Relaxed structures from a DFT study of Sn on Si's site at the Si core of the 90° Shockley partial in SiC (F-43m)

They can include metastable forms and reference structures, such as a clean host or a free molecule. Learned potentials proposed many of the starting structures, and made any amorphous part.

The defect in the dipole's cell (C288Si287Sn, charge +2), relaxed in r2SCAN:
576
Lattice="15.0888 -15.1411 0.0158 16.9147 15.1411 -0.0209 0 0 12.3218" pbc="T T T"
C 8.445 -7.885 0.016
C 15.648 -5.363 0.004
C 20.928 -5.376 0.005
Si 22.701 -4.781 0.021
Si 6.569 -4.722 0.011
Si 17.436 -4.732 0.002
C 6.346 -2.852 0.009
C 22.754 -2.898 0.023
C 27.845 -2.916 0.006
C 12.207 -2.829 0.002
Si 2.859 -2.202 0.008
Si 14.045 -2.204 0.002
C 2.619 -0.308 0.02
C 14.285 -0.316 0.005
Si 5.993 0.414 0.015
C 16.273 2.211 -0.003
C 27.268 2.156 0.004
Si 18.079 2.843 -0.007
Si 29.042 2.827 -0.008
Si 12.822 2.901 -0.003
C 18.149 4.731 0
C 23.549 4.681 0.027
C 12.862 4.763 0.004
Si 19.946 5.349 0.004
Si 25.352 5.325 0.003
Si 14.628 5.379 0.001
C 9.339 7.248 -0.003
C 19.959 7.244 0.001
C 14.633 7.254 0.005
Si 11.104 7.858 0.019
Si 16.398 7.886 -0.001
Si 21.746 7.871 0.006
C 11.081 9.717 0.046
C 16.359 9.773 -0.005
C 21.711 9.766 -0.004
Si 12.827 10.357 0.004
Si 18.121 10.404 -0.008
C 18.021 12.297 -0.017
Si 10.923 0.494 0.119
Si 23.544 2.755 0.064
Si 24.524 -2.321 0.169
C 25.058 -0.499 0.605
Si 8.778 0.565 1.185
C 26.591 -0.493 1.315
C 13.053 -12.937 1.544
Si 14.811 -12.294 1.548
C 14.739 -10.407 1.547
C 20.026 -10.355 1.533
Si 16.503 -9.767 1.546
C 11.134 -7.895 1.548
C 16.493 -7.883 1.544
C 21.775 -7.874 1.539
Si 12.933 -7.261 1.548
Si 23.546 -7.285 1.55
Si 18.261 -7.245 1.543
C 12.973 -5.358 1.549
C 18.294 -5.366 1.542
C 7.555 -5.296 1.545
Si 9.399 -4.71 1.542
Si 14.779 -4.733 1.546
Si 20.069 -4.748 1.545
C 20.151 -2.866 1.538
C 14.887 -2.838 1.548
Si 16.704 -2.205 1.538
C 22.171 -0.38 1.487
C 16.934 -0.318 1.525
Si 18.763 0.313 1.497
Si 30.171 0.312 1.508
C 3.254 2.234 1.532
C 13.64 2.22 1.539
C 18.957 2.2 1.527
C 8.447 2.356 1.476
Si 20.795 2.804 1.532
Si 4.967 2.927 1.513
Si 15.425 2.853 1.538
Si 10.204 2.966 1.527
C 15.491 4.737 1.541
C 20.845 4.708 1.542
C 26.244 4.663 1.538
C 10.22 4.805 1.538
Si 6.692 5.417 1.509
Si 11.991 5.389 1.544
Si 17.273 5.368 1.54
C 22.667 7.249 1.548
C 17.286 7.257 1.54
Si 13.748 7.876 1.546
Si 19.067 7.885 1.539
C 13.713 9.75 1.548
C 19.033 9.782 1.536
Si 15.46 10.394 1.536
Si 20.808 10.419 1.536
C 15.368 12.28 1.523
Si 17.104 12.927 1.523
C 16.894 14.82 1.515
Si 11.132 -9.811 1.551
Si 7.546 -7.24 1.557
C 23.543 -5.441 1.558
Si 25.292 -4.834 1.624
C 3.789 -2.819 1.567
C 9.54 -2.812 1.613
Si 21.926 -2.269 1.552
Si 26.965 -2.329 1.554
Si 5.556 -2.16 1.576
Si 11.379 -2.181 1.557
C 5.314 -0.259 1.603
C 11.727 -0.304 1.591
Si 13.497 0.336 1.556
Si 3.453 0.353 1.559
Si 26.268 2.724 1.55
Si 22.654 5.324 1.567
C 11.988 7.247 1.556
C 25.264 -2.993 1.714
C 24.383 2.107 1.655
Si 23.92 0.233 1.867
C 9.071 -0.271 2.921
C 29.28 -0.337 3.008
Si 21.341 0.27 3.017
Si 27.4 0.264 2.961
Si 7.576 2.973 3.019
C 7.575 4.814 3.047
C 15.714 -12.926 3.087
Si 17.456 -12.277 3.089
C 12.052 -10.427 3.088
C 17.394 -10.398 3.085
Si 13.833 -9.785 3.086
Si 19.144 -9.748 3.081
C 8.444 -7.889 3.096
C 13.827 -7.891 3.086
C 19.131 -7.882 3.083
Si 10.245 -7.255 3.094
Si 15.609 -7.257 3.084
Si 20.894 -7.265 3.08
C 15.65 -5.367 3.084
C 20.904 -5.411 3.084
C 10.275 -5.337 3.093
Si 22.67 -4.841 3.091
Si 12.097 -4.721 3.094
Si 17.436 -4.733 3.082
Si 6.654 -4.65 3.091
C 22.677 -3.017 3.088
C 27.848 -2.903 3.101
C 12.201 -2.815 3.114
C 17.539 -2.846 3.08
C 6.65 -2.674 3.083
Si 2.851 -2.205 3.094
Si 14.045 -2.201 3.097
Si 19.33 -2.221 3.076
Si 8.617 -2.127 3.068
C 2.626 -0.308 3.089
C 14.289 -0.312 3.106
C 19.545 -0.333 3.055
Si 0.815 0.327 3.071
Si 16.107 0.327 3.081
Si 10.866 0.361 3.095
C 11.011 2.243 3.061
C 16.28 2.212 3.076
C 21.657 2.157 3.095
C 27.244 2.161 3.063
C 5.825 2.351 3.061
Si 18.087 2.843 3.072
Si 29.031 2.816 3.059
Si 12.792 2.863 3.075
C 12.844 4.738 3.083
C 18.156 4.735 3.077
C 23.545 4.679 3.128
Si 25.352 5.321 3.086
Si 9.342 5.412 3.073
Si 14.619 5.366 3.081
Si 19.956 5.357 3.081
C 14.627 7.245 3.084
C 9.337 7.258 3.082
C 19.976 7.263 3.079
Si 11.108 7.853 3.101
Si 16.395 7.882 3.08
Si 21.771 7.899 3.084
C 11.09 9.702 3.129
C 16.357 9.769 3.076
C 21.763 9.828 3.073
Si 12.826 10.36 3.093
Si 18.119 10.403 3.074
C 18.016 12.295 3.068
Si 14.463 12.915 3.055
Si 5.974 0.512 3.172
Si 23.533 2.755 3.185
Si 24.358 -2.346 3.266
C 23.844 -0.512 3.73
Si 8.128 0.529 4.285
C 22.305 -0.5 4.403
C 26.734 -0.381 4.546
C 13.039 -12.942 4.62
Si 14.804 -12.299 4.625
C 14.735 -10.412 4.627
C 20.029 -10.359 4.628
Si 11.152 -9.792 4.631
Si 16.5 -9.771 4.625
C 11.147 -7.888 4.628
C 16.49 -7.887 4.624
C 21.776 -7.872 4.622
Si 12.941 -7.259 4.627
Si 23.546 -7.276 4.638
Si 7.545 -7.241 4.636
Si 18.258 -7.249 4.622
C 12.983 -5.361 4.627
C 18.29 -5.373 4.623
C 23.544 -5.425 4.644
C 7.553 -5.304 4.633
Si 20.063 -4.761 4.622
Si 9.372 -4.683 4.631
Si 14.785 -4.735 4.625
C 20.139 -2.889 4.619
C 3.813 -2.827 4.622
C 14.899 -2.843 4.628
C 9.412 -2.739 4.648
Si 21.91 -2.326 4.61
Si 26.959 -2.272 4.631
Si 5.589 -2.163 4.624
Si 16.709 -2.205 4.622
C 16.932 -0.318 4.619
Si 13.449 0.345 4.641
Si 18.743 0.318 4.601
Si 30.148 0.308 4.568
Si 3.419 0.351 4.634
C 3.256 2.234 4.616
C 13.631 2.223 4.62
C 18.945 2.206 4.616
C 8.432 2.327 4.556
Si 20.776 2.82 4.62
Si 26.339 2.804 4.636
Si 4.976 2.921 4.62
Si 10.194 2.917 4.594
Si 15.425 2.852 4.616
C 15.49 4.736 4.62
C 20.838 4.72 4.626
C 26.28 4.708 4.621
C 10.212 4.773 4.609
Si 22.647 5.337 4.648
Si 6.694 5.416 4.597
Si 11.984 5.377 4.624
Si 17.275 5.367 4.618
C 11.985 7.238 4.638
C 17.289 7.257 4.619
C 22.665 7.258 4.629
Si 13.747 7.87 4.626
Si 19.07 7.885 4.619
C 13.715 9.742 4.627
C 19.038 9.782 4.612
Si 15.46 10.396 4.615
Si 20.817 10.417 4.613
C 15.367 12.285 4.602
Si 17.104 12.929 4.602
C 16.889 14.822 4.581
Si 25.301 -4.823 4.683
C 25.278 -2.973 4.739
Si 11.311 -2.169 4.655
C 5.208 -0.285 4.671
C 11.572 -0.275 4.687
C 24.557 2.141 4.74
Si 24.988 0.259 4.952
C 7.826 -0.287 6.003
Si 21.515 0.261 6.046
Si 8.332 -2.158 6.109
C 19.633 -0.336 6.101
C 29.361 -0.341 6.123
Si 27.565 0.262 6.079
C 21.689 2.159 6.136
C 5.869 2.262 6.145
Si 7.579 2.951 6.107
C 7.575 4.797 6.13
Si 9.342 5.396 6.148
C 18.033 12.3 6.144
Si 14.466 12.906 6.142
C 15.71 -12.927 6.166
Si 17.454 -12.277 6.169
C 12.057 -10.424 6.17
C 17.394 -10.395 6.165
Si 13.836 -9.783 6.169
Si 19.143 -9.734 6.16
C 8.445 -7.885 6.177
C 13.829 -7.89 6.166
C 19.137 -7.865 6.162
Si 10.246 -7.255 6.165
Si 15.611 -7.256 6.165
Si 20.905 -7.244 6.161
C 15.653 -5.366 6.165
C 20.928 -5.376 6.166
C 10.28 -5.337 6.154
Si 22.701 -4.781 6.182
Si 6.604 -4.705 6.172
Si 12.1 -4.727 6.163
Si 17.439 -4.732 6.163
C 22.754 -2.898 6.184
C 27.843 -2.917 6.167
C 6.531 -2.804 6.168
C 12.204 -2.828 6.163
C 17.548 -2.843 6.16
Si 2.878 -2.202 6.169
Si 14.045 -2.204 6.163
Si 19.344 -2.218 6.152
C 2.632 -0.309 6.179
C 14.282 -0.316 6.165
Si 0.807 0.326 6.155
Si 16.095 0.326 6.152
Si 6.04 0.379 6.19
C 16.273 2.212 6.158
C 27.268 2.155 6.164
C 11.056 2.341 6.152
Si 18.081 2.845 6.154
Si 23.544 2.755 6.225
Si 29.043 2.825 6.152
Si 12.824 2.903 6.158
C 18.151 4.735 6.16
C 23.549 4.682 6.188
C 12.861 4.763 6.165
Si 25.352 5.326 6.164
Si 14.629 5.38 6.162
Si 19.95 5.354 6.165
C 9.338 7.245 6.158
C 14.634 7.255 6.166
C 19.967 7.254 6.162
Si 11.103 7.856 6.18
Si 16.4 7.888 6.16
Si 21.757 7.884 6.167
C 11.08 9.716 6.207
C 16.363 9.776 6.155
C 21.734 9.79 6.157
Si 12.826 10.356 6.165
Si 18.127 10.407 6.153
Si 24.524 -2.322 6.33
Si 10.937 0.506 6.265
C 25.057 -0.499 6.766
Si 8.774 0.522 7.367
C 26.591 -0.494 7.476
C 9.416 -2.737 7.599
C 22.171 -0.38 7.649
C 8.44 2.325 7.631
C 13.054 -12.938 7.704
Si 14.811 -12.295 7.708
C 14.739 -10.408 7.707
C 20.027 -10.359 7.689
Si 11.133 -9.815 7.709
Si 16.503 -9.768 7.706
C 11.138 -7.901 7.703
C 16.493 -7.884 7.705
C 21.774 -7.873 7.697
Si 12.935 -7.264 7.706
Si 23.545 -7.285 7.71
Si 7.546 -7.239 7.72
Si 18.261 -7.245 7.703
C 12.978 -5.362 7.703
C 18.295 -5.366 7.703
C 23.542 -5.442 7.719
C 7.554 -5.3 7.709
Si 9.374 -4.68 7.669
Si 14.783 -4.735 7.704
Si 20.069 -4.748 7.706
C 20.153 -2.866 7.7
C 3.826 -2.814 7.716
C 14.895 -2.84 7.702
Si 21.927 -2.269 7.714
Si 26.964 -2.329 7.714
Si 5.61 -2.154 7.731
Si 11.341 -2.169 7.683
Si 16.708 -2.206 7.697
C 11.713 -0.296 7.745
C 16.934 -0.318 7.685
Si 13.494 0.341 7.713
Si 18.764 0.314 7.657
Si 30.171 0.311 7.667
Si 3.463 0.351 7.719
C 3.257 2.232 7.691
C 13.639 2.223 7.699
C 18.958 2.201 7.688
Si 26.268 2.724 7.711
Si 20.795 2.805 7.693
Si 4.972 2.92 7.673
Si 15.426 2.855 7.699
Si 10.199 2.955 7.692
C 15.492 4.738 7.702
C 20.845 4.71 7.702
C 26.245 4.663 7.699
C 10.215 4.796 7.7
Si 22.654 5.326 7.727
Si 6.69 5.418 7.667
Si 11.988 5.386 7.706
Si 17.275 5.37 7.7
C 11.986 7.244 7.716
C 17.289 7.26 7.701
C 22.668 7.252 7.71
Si 13.747 7.875 7.707
Si 19.071 7.889 7.7
C 13.712 9.749 7.708
C 19.041 9.787 7.696
Si 15.461 10.395 7.696
Si 20.82 10.426 7.696
C 15.368 12.281 7.681
Si 17.104 12.927 7.679
C 16.894 14.82 7.671
Si 25.292 -4.835 7.785
C 5.33 -0.261 7.767
C 24.384 2.107 7.816
C 25.263 -2.993 7.875
Si 23.92 0.233 8.029
C 9.085 -0.273 9.095
Si 27.4 0.264 9.121
C 15.713 -12.926 9.246
Si 17.455 -12.277 9.248
C 12.052 -10.427 9.248
C 17.393 -10.398 9.245
Si 13.834 -9.785 9.247
Si 19.143 -9.748 9.239
C 13.827 -7.891 9.246
C 19.131 -7.881 9.242
Si 10.245 -7.254 9.237
Si 15.61 -7.257 9.245
Si 20.894 -7.264 9.24
C 15.651 -5.367 9.244
C 20.904 -5.411 9.245
C 10.276 -5.336 9.215
Si 12.097 -4.72 9.239
Si 17.436 -4.733 9.243
C 22.677 -3.017 9.249
C 12.203 -2.814 9.233
C 17.54 -2.846 9.24
Si 2.849 -2.204 9.241
Si 14.044 -2.201 9.239
Si 19.33 -2.221 9.237
Si 8.618 -2.124 9.162
C 2.62 -0.308 9.24
C 19.545 -0.333 9.216
C 29.281 -0.338 9.168
Si 0.813 0.326 9.227
Si 16.105 0.327 9.239
Si 21.341 0.27 9.178
C 11.012 2.241 9.224
C 16.28 2.212 9.236
C 27.244 2.161 9.223
C 5.817 2.36 9.225
Si 18.087 2.843 9.232
Si 29.032 2.816 9.219
Si 12.791 2.862 9.238
Si 7.569 2.98 9.176
C 12.843 4.737 9.244
C 18.156 4.735 9.238
C 7.573 4.819 9.201
Si 25.352 5.322 9.246
Si 9.341 5.411 9.235
Si 14.618 5.366 9.242
Si 19.956 5.357 9.242
C 14.627 7.245 9.245
C 9.337 7.258 9.242
C 19.976 7.264 9.24
Si 16.394 7.882 9.24
Si 21.771 7.9 9.246
C 16.357 9.769 9.236
C 21.763 9.829 9.237
Si 18.119 10.403 9.232
C 18.015 12.294 9.219
Si 14.463 12.915 9.214
C 8.445 -7.888 9.256
Si 22.67 -4.841 9.252
Si 6.654 -4.647 9.256
C 27.848 -2.903 9.261
C 6.651 -2.67 9.261
C 14.283 -0.311 9.262
Si 10.866 0.359 9.266
Si 5.977 0.518 9.346
C 21.657 2.157 9.256
Si 23.533 2.755 9.345
C 23.545 4.679 9.288
Si 11.107 7.853 9.262
C 11.09 9.702 9.289
Si 12.826 10.36 9.254
Si 24.358 -2.346 9.427
C 23.844 -0.512 9.891
Si 8.104 0.567 10.42
C 9.533 -2.81 10.639
C 22.305 -0.5 10.564
C 26.735 -0.381 10.707
Si 30.148 0.309 10.728
C 8.431 2.357 10.703
C 16.888 14.823 10.74
C 13.038 -12.941 10.781
Si 14.804 -12.299 10.785
C 14.735 -10.41 10.788
C 20.025 -10.351 10.786
Si 11.151 -9.789 10.789
Si 16.5 -9.77 10.786
C 11.144 -7.882 10.783
C 16.49 -7.886 10.786
C 21.776 -7.87 10.782
Si 12.938 -7.255 10.784
Si 23.546 -7.274 10.798
Si 7.545 -7.24 10.798
Si 18.258 -7.249 10.782
C 12.978 -5.356 10.781
C 18.289 -5.373 10.784
C 23.545 -5.424 10.805
C 7.555 -5.298 10.796
Si 20.063 -4.762 10.783
Si 25.301 -4.822 10.844
Si 9.395 -4.708 10.759
Si 14.782 -4.733 10.783
C 20.138 -2.889 10.781
C 3.776 -2.832 10.771
C 14.892 -2.841 10.782
Si 21.909 -2.326 10.771
Si 26.96 -2.272 10.791
Si 5.531 -2.159 10.778
Si 11.349 -2.18 10.782
Si 16.704 -2.205 10.78
C 5.172 -0.277 10.827
C 11.578 -0.282 10.849
C 16.93 -0.318 10.779
Si 3.405 0.349 10.791
Si 13.445 0.342 10.805
Si 18.741 0.317 10.761
C 3.248 2.236 10.776
C 13.631 2.22 10.78
C 18.945 2.205 10.776
Si 15.424 2.85 10.777
Si 20.775 2.819 10.78
Si 26.339 2.804 10.797
Si 4.964 2.933 10.778
Si 10.194 2.921 10.757
C 15.489 4.734 10.781
C 20.838 4.719 10.787
C 26.28 4.708 10.782
C 10.214 4.777 10.77
Si 22.647 5.336 10.809
Si 6.693 5.418 10.755
Si 11.984 5.379 10.786
Si 17.273 5.365 10.779
C 11.986 7.239 10.798
C 17.286 7.254 10.78
C 22.664 7.256 10.791
Si 13.747 7.87 10.787
Si 19.066 7.881 10.78
C 13.715 9.742 10.787
C 19.03 9.777 10.772
Si 15.459 10.395 10.775
Si 20.805 10.412 10.773
C 15.366 12.285 10.761
Si 17.103 12.929 10.759
C 25.278 -2.972 10.9
C 24.557 2.141 10.901
Si 24.988 0.259 11.113
C 7.76 -0.113 12.145
Si 21.514 0.261 12.207
Si 27.566 0.263 12.241
C 15.707 -12.926 12.328
Si 17.45 -12.276 12.33
C 12.056 -10.419 12.331
C 17.394 -10.394 12.327
Si 13.835 -9.78 12.33
Si 19.142 -9.732 12.322
C 13.826 -7.885 12.327
C 19.137 -7.864 12.324
Si 10.246 -7.254 12.325
Si 15.609 -7.254 12.326
Si 20.905 -7.245 12.323
C 10.281 -5.338 12.314
Si 12.101 -4.726 12.324
C 17.542 -2.843 12.321
Sn 8.352 -2.16 12.276
Si 19.34 -2.219 12.313
C 19.631 -0.336 12.261
C 29.363 -0.341 12.285
Si 0.802 0.326 12.317
Si 16.094 0.325 12.313
C 21.688 2.158 12.297
C 5.851 2.289 12.305
C 11.059 2.338 12.313
Si 7.574 2.958 12.265
C 7.573 4.804 12.29
Si 9.342 5.4 12.309
Si 14.468 12.906 12.303
